We ran LDA on Bi6Se2S4Te3 in Cm (remark: doubtful: it includes the strain energy of another functional's geometry) and found that its excess enthalpy over a mechanical mixture of R-3m Bi2Se2Te and R-3m Bi2S2Te is 0.509 meV per atom.